| Crystal | Symmetry | System | Method | Remark | Result |
|---|---|---|---|---|---|
| monoclinic SrMg2Ga2N4 | No. 8 | - | HSE06 | - | clamped-ion dielectric permittivity ε(∞) 5.19; refractive index 2.28; birefringence magnitude 0.037; reflectance R (hν < Eg) 0.152; clamped-ion polarisability 16.1 Å³ per formula unit |
| hexagonal Cu6ZnGa | No. 187 | - | r2SCAN | - | phonon energy at which the cumulative resistivity at 77 K reaches 50% of its total 15 meV |
| trigonal Ag2Sc2HfS6 | No. 162 | mobile electrons | r2SCAN + SOC | The undoped crystal's own electrons and holes change the coefficient by 10 μV/K or more up to 10¹⁸ per cm³ at 900 K, and the second set's often at heavier doping and lower temperature too. Those values hang on the gap, and on giving electrons and holes the same relaxation time. r2SCAN usually makes a gap too narrow. HSE06 gives these bands a gap of 1.82 eV | S (300 K, doping 1e+18 cm⁻³) -554 μV K⁻¹; S (300 K, doping 1e+19 cm⁻³) -357 μV K⁻¹; S (300 K, doping 1e+20 cm⁻³) -175 μV K⁻¹; S (300 K, doping 1e+21 cm⁻³) -52 μV K⁻¹ |
| trigonal Cu2GaAlO4 | No. 164 | - | r2SCAN | - | highest longitudinal-optic (LO) polar mode frequency 849 cm⁻¹ |
| orthorhombic Ba3NbP3O | No. 62 | - | r2SCAN+rVV10 | - | average on-site harmonic force constant for barium 75 N/m; average on-site harmonic force constant for niobium 400 N/m; average on-site harmonic force constant for phosphorus 112 N/m; average on-site harmonic force constant for oxygen 179 N/m |
| orthorhombic SrGeOS | No. 57 | - | r2SCAN | - | highest longitudinal-optic (LO) polar mode frequency 647 cm⁻¹ |
| monoclinic BaTe2F10 | No. 15 | hole transport | r2SCAN + SOC | - | maximum PF/τ at 300 K 18 ×10¹⁰ W/(m K² s); maximum PF/τ at 600 K 20 ×10¹⁰ W/(m K² s); maximum PF/τ at 900 K 20 ×10¹⁰ W/(m K² s) |
| buetschliite (K2Ca(CO3)2) | - | hole transport | HSE06 + SOC | - | S (900 K, doping 1e+18 cm⁻³) 780 μV K⁻¹; S (900 K, doping 1e+19 cm⁻³) 581 μV K⁻¹; S (900 K, doping 1e+20 cm⁻³) 384 μV K⁻¹; S (900 K, doping 1e+21 cm⁻³) 193 μV K⁻¹ |
| rhombohedral NaSr3BiO6 | No. 167 | 300 K | r2SCAN | - | wavenumber below which vibrational modes carry 50% of the heat current 51 cm⁻¹; wavenumber below which vibrational modes carry 90% of the heat current 133 cm⁻¹ |
| MgCdSeS | R3m | electrons | r2SCAN + SOC | - | maximum PF/τ at 300 K 1.7 ×10¹⁰ W/(m K² s); maximum PF/τ at 600 K 4.7 ×10¹⁰ W/(m K² s); maximum PF/τ at 900 K 8.5 ×10¹⁰ W/(m K² s) |
| hexagonal Zr3Cu4Si2 | No. 189 | - | r2SCAN | - | plasma frequency 2.1 eV; root-mean-square Fermi velocity 0.25 ×10⁶ m/s; density of states at the Fermi level for both spins 0.45 per eV per atom; electron–phonon coupling constant λ 0.33; electron–phonon transport coupling constant λtr 0.36; λtr-weighted median phonon energy 19 meV |
| Na2UTe2O10 | C2/m | at 300 K | r2SCAN | - | median group velocity of heat-carrying phonons along the direction of highest thermal conductivity 2.4 km s⁻¹; median relaxation time of heat-carrying phonons along the highest-κ direction 3.8 ps |